Calculated properties

* wurtzite AlN, B–Zr complex (B(Al)–Zr(Al)), charge +1, C1 symmetry, local vibrational mode: the highest of 3 found about its light atoms, in a phonon gap: DFT-r2SCAN (remark: its lab check passed, but had no case like this; the structure may be metastable in r2SCAN; the defect has a further local mode, which wasn't calculated) harmonic wavenumber ν̃ 608 cm-1